1. BaGdSb [I4/mmm]: PBE formation energy -0.88 eV per atom
2. indium tellurate [P321]: r2SCAN formation energy -1.58 eV per atom